Computed values

formula; space group; functional; optical absorption edge at 1 μm⁻¹ (direct transitions only) [eV]; calculated excess of the optical onset over the energy gap [eV]; optical absorption edge at 10 μm⁻¹ (direct transitions only) [eV]; optical absorption coefficient for vertical transitions at a wavelength of 589 nm [per μm]; ideal PCE at 0.5 μm absorber thickness (direct transitions only) [%]
SnCdAg₂Br₆; #146; r2SCAN+rVV10 shifted to the HSE06 gap; 3.32; 0.35; 3.38; 0.00; 1.9
potassium amidosulfonate (KNH₂SO₃); #57; r2SCAN shifted to the HSE06 gap; 8.27; 1.13; 9.08; 0.00; 0.0
C₉H₂₁Bi; #7; r2SCAN+rVV10 shifted to the HSE06 gap; 4.70; 0.00; 4.80; 0.00; 0.0
NaCsSiH₆; #149; r2SCAN shifted to the HSE06 gap; 3.78; 0.82; 4.68; 0.00; 0.9